| Crystal | Symmetry | Method | Remark | Result |
|---|---|---|---|---|
| YAuCu | I4mm | HSE06 | - | elastic constant C13 74.93 GPa; elastic constant C33 169.7 GPa; elastic constant C44 17.16 GPa; Poisson's ratio (Hill average) 0.353; longitudinal speed of sound in a polycrystal 3.619 km/s; transverse speed of sound in a polycrystal 1.726 km/s |
| TiGe2C3 | P63mc | PBEsol | - | elastic constant C13 81.97 GPa; elastic constant C33 358.8 GPa; elastic constant C44 51.08 GPa; Poisson's ratio (Hill average) 0.286; longitudinal speed of sound in a polycrystal 7.523 km/s; transverse speed of sound in a polycrystal 4.121 km/s |
| CsRbCaH₄ | I4mm | PBEsol+D3(BJ) | - | elastic constant C13 7.77 GPa; elastic constant C33 41.63 GPa; elastic constant C44 7.81 GPa; Poisson's ratio (Hill average) 0.239; longitudinal speed of sound in a polycrystal 3.477 km/s; transverse speed of sound in a polycrystal 2.035 km/s |
| BaNi₂Ge₂O₇ | I4/mmm | PBEsol | not the ground state | elastic constant C13 117.6 GPa; elastic constant C33 315.8 GPa; elastic constant C44 84.39 GPa; largest spin moment on one atom 1.476 μB; Poisson's ratio (Hill average) 0.280; longitudinal speed of sound in a polycrystal 6.651 km/s |
| SrEuCu2As2 | P-3m1 | r2SCAN | - | elastic constant C13 35.18 GPa; elastic constant C33 94.04 GPa; elastic constant C44 40.89 GPa; largest spin moment on one atom 6.879 μB; Poisson's ratio (Hill average) 0.217; longitudinal speed of sound in a polycrystal 4.421 km/s |
| TaRh₂Zn | P4/mmm | vdW-DF2 | - | elastic constant C13 130.3 GPa; elastic constant C33 159.4 GPa; elastic constant C44 59.59 GPa; Poisson's ratio (Hill average) 0.377; longitudinal speed of sound in a polycrystal 4.077 km/s; transverse speed of sound in a polycrystal 1.810 km/s |
| Ba₂CuZn | R3m | r2SCAN+D3(BJ) | - | elastic constant C13 8.28 GPa; elastic constant C33 20.47 GPa; elastic constant C44 3.39 GPa; Poisson's ratio (Hill average) 0.351; longitudinal speed of sound in a polycrystal 2.220 km/s; transverse speed of sound in a polycrystal 1.063 km/s |
| Mg₂Y | I4/mmm | LDA | - | elastic constant C13 38.62 GPa; elastic constant C33 55.74 GPa; elastic constant C44 43.10 GPa; Poisson's ratio (Hill average) 0.275; longitudinal speed of sound in a polycrystal 4.847 km/s; transverse speed of sound in a polycrystal 2.699 km/s |